Simulation summary

Hf3SSe4Te (No. 156), +1% uniaxial strain along [11-20], other dimensions held by LDA+SOC → calculated bandgap 0.00 eV